Computed values

HSE run on rhombohedral ordered GeSe0.5Te0.5 (R3m) finished: theoretical minimum direct energy gap = 1.474 eV
HSE06+D3 run on Pb2CdI6 (P-31m), -0.75% biaxial strain in the (0001) plane finished: theoretical minimum direct energy gap = 3.352 eV, E(ε) − E(0) = 0.122 meV/atom, avg. in-plane stress (+ = tension) = -0.274 GPa